Computed values

Q: What does HSE06 give for a rhodium-on-zirconium antisite defect (RhZr) in sodium rhodium zirconium oxide NaRhZrO4 in Imma, orthorhombic?
A: The acceptor level (-/0) above E_v is 0.58 eV, the acceptor level (-/0) below E_c is 2.50 eV, the double acceptor level (2-/-) above E_v is 2.39 eV and the double acceptor level (2-/-) below E_c is 0.69 eV.

Task: estimate the HSE06 result for a silicon divacancy (VSi–VSi) in 4H-carborundum in P63mc, hexagonal (remark: v_Si–v_Si(-2) can rearrange into a lower defect; v_Si–v_Si(-3) can rearrange into a lower defect; the host may rearrange around v_Si–v_Si(-3)).
Answer: triple acceptor level (3-/2-) above E_v 2.60 eV and triple acceptor level (3-/2-) below E_c 0.54 eV

Task: estimate the r²SCAN with HSE06 band edges result for aluminum-site silicon (SiAl) in calcium aluminum oxide Ca11Al14O32 in C2, monoclinic (Wyck. 4c, x/a = 0.02, y/b = 0.13, z/c = 0.29).
Answer: donor level (0/+) above E_v 4.70 eV and donor level (0/+) below E_c 0.20 eV

Task: estimate the r²SCAN with HSE06 band edges result for praseodymium-site zirconium (ZrPr) in praseodymium holmium sulfide PrHo3S6 in P21/m, monoclinic (remark: further charges may be stable; 4f levels left out).
Answer: donor level (0/+) above E_v 1.48 eV and donor level (0/+) below E_c 0.31 eV

Q: What does r²SCAN with HSE06 band edges give for I vacancy in Ra2B5O9I in Pnn2 (site 2b at 0 0.5 -0.13)?
A: The donor level (0/+) above E_v is 3.55 eV, the donor level (0/+) below E_c is 1.79 eV, the acceptor level (-/0) above E_v is 5.09 eV and the acceptor level (-/0) below E_c is 0.26 eV.

Task: estimate the HSE06 result for a hydrogen interstitial defect (H_i) in 2H delafossite copper indium oxide.
Answer: donor level (0/+) above E_v 0.69 eV and donor level (0/+) below E_c 0.99 eV

Task: estimate the r²SCAN with HSE06 band edges result for the oxygen vacancy (VO) in bismuth molybdenum oxide Bi14Mo5O36 in C2, monoclinic (Wyck. 4c, x/a = 0.12, y/b = 0.78, z/c = 0.02) (remark: further charges may be stable).
Answer: double donor level (+/2+) above E_v 2.60 eV, double donor level (+/2+) below E_c 1.04 eV, donor level (0/+) above E_v 3.15 eV and donor level (0/+) below E_c 0.48 eV

Q: What does r²SCAN with HSE06 band edges give for erbium-site zirconium (ZrEr) in erbium hafnium sulfide Er2HfS5 in Pnma, orthorhombic (remark: further charges may be stable; 4f levels left out)?
A: The donor level (0/+) above E_v is 1.60 eV and the donor level (0/+) below E_c is 0.47 eV.